[GGA-PBEsol] MgZnTe2 (space group Cm): average volume per atom = 30.6 Å³/atom
[GGA-PBEsol] BaF7HPb2Sr (space group Amm2, no. 38): average volume per atom = 17.3 Å³/atom